First-principles data

Crystal, System, Method, Si-N distance (bond to the leaving group) [Å], Magnitude of the imaginary frequency [cm-1]
transition state 2 for Si-N bond breaking by H2O in the silicon nitride model cluster Si(NH2)2(OH)-NHSiH3 in water, "6 further explicit waters, in pure water, associative path; at this point: H transfer", B3LYP-D4/C-PCM, 1.737, 756